Formula & Space group & Case & Method & Remark & E$_{a}$ for diffusion, equilibrium c$_{v}$, Ti-rich [eV] & E$_{a}$ for diffusion, equilibrium c$_{v}$, Al-rich [eV] \\
\hline
TiAl$_{3}$ & I4/mmm, tetragonal & Na diffusing by the vacancy mechanism, on Al's site, paired with a vacancy of Al, rich limits set by the pure elements or spontaneous vacancies, ignoring other compounds & r2SCAN & this method missed its lab check; an upper bound; diffusion in real samples may be far faster & 3.08 & 3.66 \\